Q: What does DFT-r2SCAN give for TaVMoSi6 (space group P2)?
A: The formation energy from the elements is -0.4 eV/atom.

Q: What does DFT-r2SCAN give for hexagonal Ru3 Sc2 V1 (space group P6_3/mmc, No. 194)?
A: The volumetric mass density is 7.68 g/cm^3, the ΔE vs. competing phases is 96 meV atom⁻¹, the cohesive energy is 5.73 eV/atom and the N(EF) is 0.85 per eV per atom.

Task: estimate the r2SCAN+U with the gap of HSE06, with independent particles result for Cu3Co2RhO6 (space group C2/m) (gap: HSE06, wavelength: 235, period: 100, width: 30, height: 150).
Answer: refractive index n of the film at 235 nm 3.23 and k (film, λ = 235 nm) 1.51

Q: What does DFT-r2SCAN give for tetragonal Co1 Mn5 N4 (space group P4/mmm, No. 123)?
A: The largest site-resolved magnetic moment is 3.40 Bohr magnetons, the saturation magnetic polarisation Js is 0.22 T, the Fermi-level spin polarization magnitude is 5 % and the ferromagnetic stabilization energy relative to the lowest competing magnetic order is -152 meV per magnetic atom.

Task: estimate the DFT-r2SCAN result for rock-salt gallium phosphide.
Answer: formation energy from the elements 0.0 eV/atom
In the lab, GaP (F-43m) shows a formation enthalpy of -101 kJ/mol, or -0.523 eV/atom.

Task: estimate the isotropic Eliashberg theory in r2SCAN result for GaV4N3 (space group P63/mmc) (spin-orbit: if heavy).
Answer: r2SCAN-based isotropic Migdal–Eliashberg critical temperature corrected for spin-orbit interaction where applicable 3.4 K

Q: What does DFT-r2SCAN give for monoclinic Ga1 Li1 N3 Nb1 (space group P2_1, No. 4)?
A: The volumetric mass density is 4.79 g/cm^3, the ΔE vs. competing phases is 82 meV atom⁻¹ and the cohesive energy is 5.10 eV/atom.

Q: What does DFT-r2SCAN give for a (01-11) slab of trigonal Be2 C2 Nb1 (space group P-3m1, No. 164)?
A: The surface energy σ is 1.6 J/m^2.

Q: What does DFT-r2SCAN give for In2AsP (space group I-42d) (temperature: 300)?
A: The lattice contribution to the c-axis thermal conductivity at 300 K from Boltzmann transport theory at the r2SCAN level is 38.42 W/m·K.

Q: What does DFT-r2SCAN give for trigonal Ca2 O9 Sc1 Sr6 (space group P-31m, No. 162)?
A: The bulk modulus is 106 GPa.

Q: What does PBEsol, from the optical spectrum give for tetragonal Cs2 Cu5 Li1 Se6 (space group P4_2/nnm, No. 134) (wavelength: 555, thickness: 200)?
A: The conduction-electron plasma energy is 2.16 eV.

Q: What does r2SCAN+rVV10 give for tetragonal F6 In3 Tl1 (space group P4/mmm, No. 123)?
A: The bulk modulus is 56 GPa.

Q: What does DFT-HSE06 give for SrYbHf2O6 (space group Pmn21)?
A: The theoretical band gap Eg is 2.2 eV.

Q: What does DFT-r2SCAN give for tetragonal Be1 S4 Zn3 (space group P-4m2, No. 115) (temperature: 300)?
A: The lattice contribution to the c-axis thermal conductivity at 300 K from Boltzmann transport theory at the r2SCAN level is 17.14 W/m·K and the increase in κL from natural abundance to isotopically pure at 300 K in r2SCAN is 5.7 %.

Task: estimate the Meep, on r2SCAN+rVV10 result for Hg3TaW2S6 (space group Amm2) (gap: HSE06).
Answer: mask-induced best-focus difference between two pitches 5.5 nm and image contrast of the mask's dense lines 96.7 %

Task: estimate the DFT-r2SCAN result for W4MoReO16F2 (space group C2/m).
Answer: width of the transparency window above the lowest plasmon 0.86 eV, width of the spectral range with hyperbolic behavior 0.32 eV, C*ab 15, perceptual lightness L* 38, CIELAB red–green component 5 and b* (yellowness/blueness) -14

Q: What does DFT-r2SCAN give for trigonal Ho2 In3 Zn1 (space group P3m1, No. 156)?
A: The vF (rms) is 4.90 10⁵ m/s and the plasma frequency anisotropy ωp,mid/ωp,min is 2.5.

Task: estimate the DFT-r2SCAN result for the (0001) surface of MgTiB4 (space group P6/mmm).
Answer: surface energy σ 1.9 J/m^2

Q: What does DFT-r2SCAN give for ringwoodite (magnesium orthosilicate) (temperature: 300)?
A: The lattice contribution to the c-axis thermal conductivity at 300 K from Boltzmann transport theory at the r2SCAN level is 33.18 W/m·K and the r2SCAN-calculated κph/CLTE at T = 300 K is 5.02 MW/m.
When Mg2SiO4 (forsterite, Pnma) is measured, the thermal conductivity is 5.03 W/(m K) (293 K).

Q: What does r2SCAN+rVV10 give for MoSCl (space group F-43m)?
A: The volumetric mass density is 4.76 g/cm^3, the ΔE vs. competing phases is -40 meV atom⁻¹ and the cohesive energy is 4.60 eV/atom.

Q: What does Boltzmann equation in the hybrid HSE06 give for Ga2Ge3O9 (space group Cm) (temperature: 300)?
A: The average lattice thermal conductivity at 300 K from the Boltzmann transport equation (HSE06) is 19.03 W/m·K, the HSE06 lattice thermal conductivity along the least conductive direction at 300 K is 8.90 W/m·K, the κL,max/κL,min at 300 K (HSE06, BTE) is 3.54, the average phonon linewidth-to-frequency ratio at 300 K from the Boltzmann transport equation with HSE06 is 1.07 % and the κC/(κP + κC) at 300 K (phonon BTE, HSE06) is 2.13 %.

Q: What does r2SCAN+rVV10 give for the (112) surface of Mo2Tc (space group P42/mmc)?
A: The WF is 4.3 eV.

Q: What does DFT-r2SCAN give for tetragonal Be1 Te2 Zn1 (space group I-42d, No. 122)?
A: The formation energy from the elements is -0.5 eV/atom.

Q: What does r2SCAN+rVV10 give for tetragonal Cd1 Sb2 Si1 (space group P-4m2, No. 115)?
A: The V/N is 30 A^3/atom.

Q: What does DFT-r2SCAN give for a (113) slab of orthorhombic O5 Sn1 Ti2 (space group Cmcm, No. 63)?
A: The surface energy σ is 0.3 J/m^2.

Q: What does DFT-r2SCAN give for LiScGe (space group P-62m)?
A: The volumetric mass density is 3.95 g/cm^3, the ΔE vs. competing phases is -55 meV atom⁻¹, the cohesive energy is 3.90 eV/atom and the N(EF) is 0.08 per eV per atom.

Q: What does DFT-HSE06 give for rhombohedral Bi1 Cs4 O6 Pb2 Tl1 (space group R3m, No. 160)?
A: The magnetic moment is 0.0 Bohr magnetons per atom.

Q: What does DFT-r2SCAN give for a (11-20) slab of rhombohedral ordered MgSe0.5S0.5 (space group R3m, No. 160)?
A: The surface energy σ is 0.6 J/m^2.

Q: What does r2SCAN+rVV10 give for orthorhombic germanium monosulfide (space group Pnma, No. 62)?
A: The phonon thermal conductivity κph in the direction where it is highest, from the Boltzmann equation with r2SCAN at 300 K is 11.04 W/m·K.

Q: What does DFT-r2SCAN give for LiPd2Be15 (space group R-3m)?
A: The electrical resistivity of a square nanowire 8 nm wide at 300 K (r2SCAN, with any SOC correction) is 29.1 micro-ohm cm, the Drude relaxation time at 300 K (r2SCAN, with any spin-orbit correction) is 17.5 fs, the phonon contribution to the resistivity at 77 K from Ziman's formula with the r2SCAN functional and any spin-orbit coupling (SOC) correction is 0.74 micro-ohm cm, the plasma frequency (r2SCAN, with any SOC correction) is 3.94 eV, the phonon-limited (1/ρ)(dρ/dT) at T = 300 K is 0.514 % per K and the resistivity anisotropy ρ_max/ρ_min (r2SCAN, with any spin-orbit correction) is 2.82.

Q: What does r2SCAN+rVV10 give for NaLiZnGeSe4 (space group I-4)?
A: The V/N is 24 A^3/atom.

Task: estimate the HSE06, intrinsic part, bands filled at 300 K result for cubic La3 Sr1 Te4 (space group Pm-3m, No. 221).
Answer: spin Hall conductivity (HSE06) -4 ħ/e S/cm and collinear spin Hall conductivity from HSE06 with spins parallel to the spin current 0 ħ/e S/cm